{"compound": "(101) surface of α-cristobalite SiO2 with a single-silanol density of 4.9 nm⁻²", "system": "surface O atom (bonded to Si, and to Hf of the adsorbate; 0.3 Å below the adsorbate-free surface's top heavy atom) beside the adsorbed product of the step O-Hf(C5H5)(NMe2)2* + NH3 → O-Hf(NH2)(NMe2)2* + CpH (earlier: HfCp(NMe2)3 binds at O-H and loses NMe2 as HNMe2), 0.61 nm⁻² coverage", "method": "HSE06 ΔSCF on r2SCAN+rVV10 geometries", "remark": "its lab check passed, but had no case like this; the product may have lower forms", "EB(O 1s) (adsorbate-free surface E_vac = 0, calibrated to one experimental line) [eV]": 536.42, "O 1s CLS relative to the substrate component [eV]": -1.53}
{"compound": "hydroxylated m-ZrO2(-111) slab with 4.5 bridge-bonded OH per nm² of surface", "system": "surface O atom (bonded to H and Zr, and to Si of the adsorbate; donating an H bond to Cl; 0.5 Å above the adsorbate-free surface's top heavy atom) beside reacted SiMe3Cl (split into C3H9Si (on O) and Cl (on Zr)), 0.75 nm⁻² coverage", "method": "PBEsol ΔSCF on r2SCAN+rVV10 geometries", "remark": "its lab check passed, but had no case like this; other products may be lower", "EB(O 1s) (adsorbate-free surface E_vac = 0, calibrated to one experimental line) [eV]": 537.15, "O 1s CLS relative to the substrate component [eV]": 2.32}
{"compound": "(2×2)-O_hcp/Ru(0001) at θ_O = 0.25", "system": "O atom (in C9H9O3Ru; bonded to C, and to Ru of the surface; one of 2 alike) of the adsorbed product of the step Ru(dmbd)(CO)3 → C9H9O3Ru* + H* (Ru(dmbd)(CO)3 dissociates at a C-H bond of one of the diene's methyls; dmbd = 2,3-dimethylbutadiene), 0.99 nm⁻² coverage", "method": "r2SCAN ΔSCF on r2SCAN+rVV10 geometries", "remark": "its lab check passed, but had no case like this; the product may have lower forms", "O 1s core-level binding energy relative to EF (calibrated against one experimental peak) [eV]": 530.98}
{"compound": "pristine α-Al2O3(0001)", "system": "O atom (in C2F3O2; bonded to C, and to Al of the surface) of reacted CF3COOH (split into C2F3O2 (on Al) and H (on O)), 0.73 nm⁻² coverage", "method": "HSE06 ΔSCF on r2SCAN+rVV10 geometries", "remark": "its lab check passed, but had no case like this; other products may be lower", "EB(O 1s) (adsorbate-free surface E_vac = 0, calibrated to one experimental line) [eV]": 537.68, "O 1s CLS relative to the substrate component [eV]": 2.44}